Simulation summary

When the reaction PtCl2(CO)2* → PtCl2(CO)* + CO* on Si-terminated PtSi(011) (axes b < a < c) precovered with 5.7 Cl per nm² (1.58 nm² of surface per periodic cell) is calculated with harmonic transition-state theory on optB88-vdW//rev-vdW-DF2 (remark: the same calculation in rev-vdW-DF2 missed its lab check on clean surfaces' barriers; the saddle has no imaginary mode on a rigid slab; the surface itself rearranges; the layer rearranges into a higher form than its reference, and a lower one may exist; may be too fast, as any rise to the separated fragments isn't counted), the log10 of the forward rate constant in s⁻¹ (200 °C) is -0.3, the log10 of the forward rate constant in s⁻¹ (300 °C) is 1.8, the log10 of the forward rate constant in s⁻¹ (400 °C) is 3.2 and the log10 of the reaction probability per collision from the gas (300 °C, if the layer doesn't block it) is -10.4. We ran harmonic transition-state theory on r2SCAN+rVV10//rev-vdW-DF2 on the reaction Pt(CH3)2(Cp)* → Pt(CH3)2* + (Cp)* on Pt(111) (remark: the same calculation in rev-vdW-DF2 missed its lab check on barriers; an adsorbate's ring lies on the surface, and has nearly left its metal) and found that its log10 of the forward rate constant in s⁻¹ (200 °C) is 8.8, its log10 of the forward rate constant in s⁻¹ (300 °C) is 9.6 and its log10 of the forward rate constant in s⁻¹ (400 °C) is 10.3. We ran harmonic transition-state theory on optB88-vdW//rev-vdW-DF2 on Co(N,N,N',N'-tetramethylethylenediamine)Cl2* + SiI3* → Co(N,N,N',N'-tetramethylethylenediamine)Cl* + SiClI3* on Si-terminated CoSi2(111) (tmeda: tetramethylethylenediamine) (remark: the same calculation in rev-vdW-DF2 missed its lab check on barriers; close to its periodic image, so may depend on the cell's size; the path may rise further; the barrier may be far too high, as the path may not begin at the reactant's lowest pose; only an estimate, as no saddle converged) and found that its log10 of the forward rate constant in s⁻¹ (200 °C, per site at unit coverages) is -5.3, its log10 of the forward rate constant in s⁻¹ (300 °C, per site at unit coverages) is -2.2 and its log10 of the forward rate constant in s⁻¹ (400 °C, per site at unit coverages) is 0.0. When the decomposition of surface-bound HCHO to surface-bound CH2 and O on Ru(0001) already carrying 11.8 O adatoms per nm² (1.02 nm² of surface per periodic cell) is calculated with harmonic transition-state theory on optB88-vdW//rev-vdW-DF2 (remark: the same calculation in rev-vdW-DF2 missed its lab check on clean surfaces' barriers; the barrier may be too high, as the path starts above the reactants' lowest state; the layer rearranges into a higher form than its reference, and a lower one may exist), the log10 of the forward rate constant in s⁻¹ (200 °C) is -0.1, the log10 of the forward rate constant in s⁻¹ (300 °C) is 2.2, the log10 of the forward rate constant in s⁻¹ (400 °C) is 3.8, the log10 of the backward rate constant in s⁻¹ (300 °C, per site at unit coverages) is 2.0 and the log10 of the reaction probability per collision from the gas (300 °C, if the layer doesn't block it) is -12.2. We ran harmonic transition-state theory on optB88-vdW//rev-vdW-DF2 on breakdown of CC(O)CCO already adsorbed on iridium (100) into CC(C)O* and CO* (remark: the same calculation in rev-vdW-DF2 missed its lab check on barriers) and found that its log10 of the forward rate constant in s⁻¹ (200 °C) is 9.2, its log10 of the forward rate constant in s⁻¹ (300 °C) is 9.9, its log10 of the forward rate constant in s⁻¹ (400 °C) is 10.4 and its log10 of the backward rate constant in s⁻¹ (300 °C, per site at unit coverages) is 2.5. We ran harmonic transition-state theory on r2SCAN+rVV10//rev-vdW-DF2 on the reaction RuH2(PF3)4* → RuH(PF3)4* + H* on Al-terminated RuAl(100) precovered with 13.6 H per nm² (1.61 nm² of surface per periodic cell) (remark: the same calculation in rev-vdW-DF2 missed its lab check on clean surfaces' barriers; an adsorbed state may be short-lived; it may split as it lands; only an estimate, as no saddle converged; may be too fast, as any rise to the separated fragments isn't counted) and found that its log10 of the forward rate constant in s⁻¹ (200 °C) is 9.5, its log10 of the forward rate constant in s⁻¹ (300 °C) is 10.0 and its log10 of the forward rate constant in s⁻¹ (400 °C) is 10.4. When the splitting of adsorbed SiClN(CH3)2 into adsorbed SiN(CH3)2 and one chlorine adatom on the silicon-terminated (210) face of HfSi (axis lengths b < c < a) is calculated with harmonic transition-state theory on r2SCAN+rVV10//rev-vdW-DF2 (remark: the same calculation in rev-vdW-DF2 missed its lab check on barriers), the log10 of the forward rate constant in s⁻¹ (200 °C) is 10.7, the log10 of the forward rate constant in s⁻¹ (300 °C) is 11.1, the log10 of the forward rate constant in s⁻¹ (400 °C) is 11.4 and the log10 of the backward rate constant in s⁻¹ (300 °C, per site at unit coverages) is 8.5. When the reaction TaCp(CO)4* → TaCp(CO)3* + CO* on N-terminated ε-TaN(10-11) is calculated with harmonic transition-state theory on r2SCAN+rVV10//rev-vdW-DF2 (remark: the same calculation in rev-vdW-DF2 missed its lab check on barriers), the log10 of the forward rate constant in s⁻¹ (200 °C) is 7.4, the log10 of the forward rate constant in s⁻¹ (300 °C) is 8.6, the log10 of the forward rate constant in s⁻¹ (400 °C) is 9.4, the log10 of the backward rate constant in s⁻¹ (300 °C, per site at unit coverages) is -11.7 and the log10 of the reaction probability per collision from the gas (300 °C) is 0.0. When the reaction MoH2(EtCp)2* → MoH2(cyclo[C(CHCH3)CHCHCHCH])(EtCp)* + H* on Mo(110) precovered with 9.1 H per nm² (1.75 nm² of surface per periodic cell) is calculated with harmonic transition-state theory on RPBE//rev-vdW-DF2 (remark: an adsorbate's ring lies on the surface, and has nearly left its metal; may be too fast, as any rise to the separated fragments isn't counted), the log10 of the forward rate constant in s⁻¹ (200 °C) is 4.1, the log10 of the forward rate constant in s⁻¹ (300 °C) is 5.5 and the log10 of the forward rate constant in s⁻¹ (400 °C) is 6.6. We ran harmonic transition-state theory on RPBE//rev-vdW-DF2 on the decomposition of Al(CH3)2* to Al(CH3)* + CH3* on C-covered Al/Rh-terminated RhAl(110) at 8.9 C/nm² (1.01 nm² of surface per periodic cell) (remark: the surface itself rearranges; the layer rearranges into a lower form than its reference; the layer has a lower arrangement that the search missed; counts from the reactant's rearranged layer; the top may be too high, as its layer is in a higher form than the reactant's; may include a further rebuilding of the surface; the layer is metastable; no saddle, and the path may rise further) and found that its log10 of the forward rate constant in s⁻¹ (200 °C) is 11.4, its log10 of the forward rate constant in s⁻¹ (300 °C) is 11.8, its log10 of the forward rate constant in s⁻¹ (400 °C) is 12.1 and its log10 of the backward rate constant in s⁻¹ (300 °C, per site at unit coverages) is 4.9. We ran harmonic transition-state theory on optB88-vdW//rev-vdW-DF2 on the reaction Al(N(CH3)2)(Cp)* → Al(N(CH3)2)* + (Cp)* on Al-terminated D023-ZrAl3(110) (remark: the same calculation in rev-vdW-DF2 missed its lab check on barriers) and found that its log10 of the forward rate constant in s⁻¹ (200 °C) is 7.4, its log10 of the forward rate constant in s⁻¹ (300 °C) is 8.4, its log10 of the forward rate constant in s⁻¹ (400 °C) is 9.1 and its log10 of the backward rate constant in s⁻¹ (300 °C, per site at unit coverages) is 11.9. When SiH2(ads) → SiH(ads) + H(ads) on Si-terminated tetragonal MoSi2(112) is calculated with harmonic transition-state theory on rev-vdW-DF2 (remark: this method missed its lab check on barriers), the log10 of the forward rate constant in s⁻¹ (200 °C) is 6.9, the log10 of the forward rate constant in s⁻¹ (300 °C) is 7.9 and the log10 of the forward rate constant in s⁻¹ (400 °C) is 8.6. When the reaction CH3OH* → CH2OH* + H* on Al/Cu-terminated η2-CuAl(001) (axes b < c < a) is calculated with harmonic transition-state theory on rev-vdW-DF2 (remark: this method missed its lab check on barriers), the log10 of the forward rate constant in s⁻¹ (200 °C) is -2.4, the log10 of the forward rate constant in s⁻¹ (300 °C) is 0.1, the log10 of the forward rate constant in s⁻¹ (400 °C) is 1.8, the log10 of the backward rate constant in s⁻¹ (300 °C, per site at unit coverages) is -0.4 and the log10 of the reaction probability per collision from the gas (300 °C) is -7.9. We ran harmonic transition-state theory on optB88-vdW//rev-vdW-DF2 on the reaction Rh(acac)(cod)* → Rh(cyclo[CH2CH2CHCHCH2CHCHCH])(acac)* + H* on Rh(100) (acac: acetylacetonate, cod: 1,5-cyclooctadiene) (remark: the same calculation in rev-vdW-DF2 missed its lab check on barriers) and found that its log10 of the forward rate constant in s⁻¹ (200 °C) is 7.7, its log10 of the forward rate constant in s⁻¹ (300 °C) is 8.6, its log10 of the forward rate constant in s⁻¹ (400 °C) is 9.2, its log10 of the backward rate constant in s⁻¹ (300 °C, per site at unit coverages) is 6.2 and its log10 of the reaction probability per collision from the gas (300 °C) is 0.0. When the reaction SiCl4* → SiCl3* + Cl* on Si-terminated MnP-type RhSi(011) (axes b < a < c) precovered with 3.8 CH2CHCH2 per nm² (1.58 nm² of surface per periodic cell) is calculated with harmonic transition-state theory on r2SCAN+rVV10//rev-vdW-DF2 (remark: the same calculation in rev-vdW-DF2 missed its lab check on clean surfaces' barriers; the layer rearranges into a lower form than its reference; counts from the reactant's rearranged layer; the top may be too high, as its layer is in a higher form than the reactant's; the barrier may be too low, as DFT didn't follow the whole path; may be too fast, as any rise to the separated fragments isn't counted), the log10 of the forward rate constant in s⁻¹ (200 °C) is -7.4, the log10 of the forward rate constant in s⁻¹ (300 °C) is -3.7 and the log10 of the forward rate constant in s⁻¹ (400 °C) is -1.1. When the reaction Si2Cl6* → 2 SiCl3* on Si-terminated IrSi(011) (axes b < a < c) precovered with 2.5 CH2CHCH2 per nm² (1.57 nm² cell) is calculated with harmonic transition-state theory on optB88-vdW//rev-vdW-DF2 (remark: the same calculation in rev-vdW-DF2 missed its lab check on clean surfaces' barriers; the barrier may be too high, as the path starts above the reactants' lowest state; the barrier may be too low, as DFT didn't follow the whole path; may be too fast, as any rise to the separated fragments isn't counted), the log10 of the forward rate constant in s⁻¹ (200 °C) is -9.8, the log10 of the forward rate constant in s⁻¹ (300 °C) is -5.6, the log10 of the forward rate constant in s⁻¹ (400 °C) is -2.6 and the log10 of the reaction probability per collision from the gas (300 °C, if the layer doesn't block it) is -16.7. We ran harmonic transition-state theory on optB88-vdW//rev-vdW-DF2 on loss of CH3 from adsorbed Al(CH3)3, giving Al(CH3)2* and CH3*, on Al-terminated Al3Ta(110) already carrying 3.6 N(CH3)2 per nm² (1.4 nm² of surface per periodic cell) (remark: the same calculation in rev-vdW-DF2 missed its lab check on clean surfaces' barriers; it may split as it lands; the saddle has no imaginary mode on a rigid slab; the layer rearranges into a higher form than its reference, and a lower one may exist; the barrier may be too low, as DFT didn't follow the whole path; the saddle is mainly another motion than the bond's breaking) and found that its log10 of the forward rate constant in s⁻¹ (200 °C) is 0.5, its log10 of the forward rate constant in s⁻¹ (300 °C) is 2.1 and its log10 of the forward rate constant in s⁻¹ (400 °C) is 3.2. When splitting of Hf(NH)Br* into HfBr* + NH* on the mixed hafnium/nitrogen-terminated HfN(100) surface is calculated with harmonic transition-state theory on optB88-vdW//rev-vdW-DF2 (remark: the same calculation in rev-vdW-DF2 missed its lab check on barriers), the log10 of the forward rate constant in s⁻¹ (200 °C) is -14.9, the log10 of the forward rate constant in s⁻¹ (300 °C) is -10.0, the log10 of the forward rate constant in s⁻¹ (400 °C) is -6.5 and the log10 of the backward rate constant in s⁻¹ (300 °C, per site at unit coverages) is 9.9. We ran harmonic transition-state theory on rev-vdW-DF2 on Al–Cl bond scission on Al-terminated Ni2Al3(10-11) (*Al(N(CH3)2)Cl2 → *Al(N(CH3)2)Cl + *Cl) (remark: this method missed its lab check on barriers) and found that its log10 of the forward rate constant in s⁻¹ (200 °C) is 9.4, its log10 of the forward rate constant in s⁻¹ (300 °C) is 10.1, its log10 of the forward rate constant in s⁻¹ (400 °C) is 10.5, its log10 of the backward rate constant in s⁻¹ (300 °C, per site at unit coverages) is 9.9 and its log10 of the reaction probability per collision from the gas (300 °C) is 0.0. We ran harmonic transition-state theory on rev-vdW-DF2 on the reaction Mo(NH2)(PF3)4* → Mo(NH)(PF3)4* + H* on Mo/N-terminated β-Mo2N(001) (remark: this method missed its lab check on barriers) and found that its log10 of the forward rate constant in s⁻¹ (200 °C) is 3.2, its log10 of the forward rate constant in s⁻¹ (300 °C) is 5.0 and its log10 of the forward rate constant in s⁻¹ (400 °C) is 6.2. When the reaction Ni(NO)* → Ni* + NO* on Ni/Si-terminated NiSi(010) (axes b < a < c) is calculated with harmonic transition-state theory on optB88-vdW//rev-vdW-DF2 (remark: the same calculation in rev-vdW-DF2 missed its lab check on barriers), the log10 of the forward rate constant in s⁻¹ (200 °C) is 8.1, the log10 of the forward rate constant in s⁻¹ (300 °C) is 8.9, the log10 of the forward rate constant in s⁻¹ (400 °C) is 9.5 and the log10 of the backward rate constant in s⁻¹ (300 °C, per site at unit coverages) is 4.5. We ran harmonic transition-state theory on RPBE//rev-vdW-DF2 on the decomposition of surface-bound Mo(OH)Cl4 to surface-bound MoCl4 and OH on silicon-terminated Mo5Si3(110) and found that its log10 of the forward rate constant in s⁻¹ (200 °C) is 11.5, its log10 of the forward rate constant in s⁻¹ (300 °C) is 11.9 and its log10 of the forward rate constant in s⁻¹ (400 °C) is 12.1. We ran harmonic transition-state theory on RPBE//rev-vdW-DF2 on the reaction Ti(N(CH3)2)2Cl2* → Ti(CH3NCH2)(N(CH3)2)Cl2* + H* on Al-terminated Al3Ti(110) precovered with 17.1 Al per nm² (1.4 nm² of surface per periodic cell) (remark: may be too fast, as any rise to the separated fragments isn't counted; the reactant is unbound in this method, so this means little) and found that its log10 of the forward rate constant in s⁻¹ (200 °C) is 3.0, its log10 of the forward rate constant in s⁻¹ (300 °C) is 4.7 and its log10 of the forward rate constant in s⁻¹ (400 °C) is 5.9. We ran harmonic transition-state theory on r2SCAN+rVV10//rev-vdW-DF2 on AlI3* → AlI2* + I* on Al/Ir-terminated IrAl(110) with 4.9 I/nm² preadsorbed (1.02 nm² of surface per periodic cell) (remark: the same calculation in rev-vdW-DF2 missed its lab check on clean surfaces' barriers; may be too fast, as any rise to the separated fragments isn't counted) and found that its log10 of the forward rate constant in s⁻¹ (200 °C) is 7.4, its log10 of the forward rate constant in s⁻¹ (300 °C) is 8.3 and its log10 of the forward rate constant in s⁻¹ (400 °C) is 9.0. We ran harmonic transition-state theory on optB88-vdW//rev-vdW-DF2 on the reaction Ni(CH2CHCH2)(Cp)* → Ni(cyclo[CCHCHCHCH])(CH2CHCH2)* + H* on Al-terminated NiAl(100) (remark: the same calculation in rev-vdW-DF2 missed its lab check on barriers) and found that its log10 of the forward rate constant in s⁻¹ (200 °C) is 2.0, its log10 of the forward rate constant in s⁻¹ (300 °C) is 4.0, its log10 of the forward rate constant in s⁻¹ (400 °C) is 5.4 and its log10 of the reaction probability per collision from the gas (300 °C) is 0.0. When the reaction SiI2N(CH3)2* → SiIN(CH3)2* + I* on Si/Ti-terminated C54-TiSi2(131) (axes a < b < c) is calculated with harmonic transition-state theory on r2SCAN+rVV10//rev-vdW-DF2 (remark: the same calculation in rev-vdW-DF2 missed its lab check on barriers; an adsorbate has partly split; no saddle was found on the path), the log10 of the forward rate constant in s⁻¹ (200 °C) is 12.9, the log10 of the forward rate constant in s⁻¹ (300 °C) is 13.0 and the log10 of the forward rate constant in s⁻¹ (400 °C) is 13.1. We ran harmonic transition-state theory on optB88-vdW//rev-vdW-DF2 on the reaction Al(CH3CH(CH2)CH3)(dmap)* → Al(CH3CH(CH2)CH3)* + dmap* on Al/Cu-terminated θ-CuAl2(101) (dmap: 1-dimethylamino-2-propoxide) (remark: the same calculation in rev-vdW-DF2 missed its lab check on barriers) and found that its log10 of the forward rate constant in s⁻¹ (200 °C) is -0.3, its log10 of the forward rate constant in s⁻¹ (300 °C) is 2.2, its log10 of the forward rate constant in s⁻¹ (400 °C) is 3.9 and its log10 of the backward rate constant in s⁻¹ (300 °C, per site at unit coverages) is 5.8. When the reaction Si3H8* → SiH3SiH2SiH2* + H* on Si-terminated TaSi2(10-12) precovered with 7.9 CH3O per nm² (1.53 nm² cell) is calculated with harmonic transition-state theory on RPBE//rev-vdW-DF2 (remark: the surface itself rearranges; the layer rearranges into a lower form than its reference; an adsorbed state may be short-lived; it may split as it lands; the layer has a lower arrangement that the search missed; counts from the reactant's rearranged layer; the top may be too high, as its layer is in a higher form than the reactant's; the search may have missed a lower arrangement of the layer; may include a further rebuilding of the surface; getting through the layer probably has a higher barrier; the reactant is unbound in this method, so this means little), the log10 of the forward rate constant in s⁻¹ (200 °C) is -13.3, the log10 of the forward rate constant in s⁻¹ (300 °C) is -9.2 and the log10 of the forward rate constant in s⁻¹ (400 °C) is -6.2. When SiH2I2* → SiHI2* + H* on Co/Si-terminated CoSi(100) with 1.9 Cp/nm² preadsorbed (1.56 nm² of surface per periodic cell) is calculated with harmonic transition-state theory on rev-vdW-DF2 (remark: this method missed its lab check on clean surfaces' barriers; it may split as it lands), the log10 of the forward rate constant in s⁻¹ (200 °C) is 9.5, the log10 of the forward rate constant in s⁻¹ (300 °C) is 10.2 and the log10 of the forward rate constant in s⁻¹ (400 °C) is 10.7. When the reaction H2* + O* → OH* + H* on Si-terminated Mo3Si(110) precovered with 14.8 Si per nm² (1.35 nm² cell) is calculated with harmonic transition-state theory on r2SCAN+rVV10//rev-vdW-DF2 (remark: the same calculation in rev-vdW-DF2 missed its lab check on clean surfaces' barriers; the surface itself rearranges; the layer has a lower arrangement that the search missed; the barrier may be too high, as the path starts above the reactants' lowest state; a lower path, on which other bonds change too, may exist), the log10 of the forward rate constant in s⁻¹ (200 °C, per site at unit coverages) is -12.0, the log10 of the forward rate constant in s⁻¹ (300 °C, per site at unit coverages) is -8.4, the log10 of the forward rate constant in s⁻¹ (400 °C, per site at unit coverages) is -5.8 and the log10 of the backward rate constant in s⁻¹ (300 °C, per site at unit coverages) is 0.4.